Calculated properties

Q: What does r2SCAN+rVV10 give for Fr₂Ag₂ZrTe₄ (space group C222)?
A: The electron DOS effective mass is 0.66 m_e, the effective DOS N_c (T = 300 K) is 1.3e+19 cm⁻³, the spacing of the two lowest CBs is 0.49 eV, the hole mass is 0.91 m_e, the valence-band density-of-states effective mass is 0.97 m_e and the valence-band effective DOS at 300 K is 2.4e+19 cm⁻³.

Task: estimate the r2SCAN meta-GGA result for BaCaTa₂O₇ (space group Immm).
Answer: zz component of the Ba electric-field-gradient tensor in its principal axis system -14.0 ×10²¹ V/m², asymmetry parameter η of the Ba EFG tensor 0.40, magnitude of the Ba quadrupole coupling constant 80.1 MHz, highest NQR transition frequency for Ba 41.1 MHz, zz component of the Ta electric-field-gradient tensor in its principal axis system -18.7 ×10²¹ V/m² and asymmetry parameter η of the Ta EFG tensor 0.36

Task: estimate the r2SCAN meta-GGA result for HfAuZn₂ (space group Cmcm).
Answer: plasma frequency 4.75 eV, v_F,rms 4.85 ×10⁵ m/s, ρ_0λ product 12.1 ×10⁻¹⁶ Ω m², plasma frequency along the direction where it is lowest 3.03 eV, max. plasma freq. 6.01 eV and electrical resistivity times electron mean free path (ρ·λ) for transport along the best axis 8.17 ×10⁻¹⁶ Ω m²

Q: What does r2SCAN meta-GGA give for Mg₃Pd₆Pt (space group P2₁/m)?
A: The average Mg Bader charge is 1.60 e, the average Pd Bader charge is -0.71 e and the average Pt Bader charge is -0.53 e.

Q: What does r2SCAN shifted to the HSE06 gap give for Sr₂Zn₂As₃ (space group C2/m)?
A: The calculated optical absorption onset relative to E_g is 0.56 eV, the direct optical absorption onset E_onset at 10 μm⁻¹ is 1.78 eV, the direct absorption coefficient at 589 nm is 12 per μm and the ideal solar cell efficiency for a 0.5 μm thick absorber with direct absorption only is 15.9 %.

Q: What does r2SCAN meta-GGA give for ScHf₂CuAu₂Zn₃ (space group Amm2)?
A: The ρλ along the worst axis is 35.3 ×10⁻¹⁶ Ω m².

Q: What does r2SCAN meta-GGA give for ordered Cd₀.₅Zn₀.₅O (space group P3m1)?
A: The E_form is -1.4 eV/atom.

Q: What does HSE06 hybrid DFT give for RuV4S8 (space group P63/mmc)?
A: The magnitude of the largest V magnetic moment within atomic spheres is 1.27 Bohr magnetons and the magnitude of the largest Ru magnetic moment within atomic spheres is 0.39 Bohr magnetons.

Task: estimate the r2SCAN+SOC result for NbH₁₀C₄OS₂Cl₃ (space group P1).
Answer: r2SCAN E_g w/ SOC 2.27 eV

Task: estimate the r2SCAN meta-GGA result for Nb2RhCu (space group P4/mmm).
Answer: absorption cross section per unit volume of a small sphere in water from 400 to 700 nm 14 μm²/μm³ and absorption cross section per unit volume of a small sphere in water from 700 to 1350 nm 3.2 μm²/μm³

Task: estimate the r2SCAN meta-GGA result for CuIn₅ (space group I4/mcm).
Answer: ρλ along the worst axis 16.2 ×10⁻¹⁶ Ω m²

Q: What does r2SCAN meta-GGA give for Y₅Rh₂In₄ (space group Pbam)?
A: The Fermi-level density of states is 0.52 per eV per atom.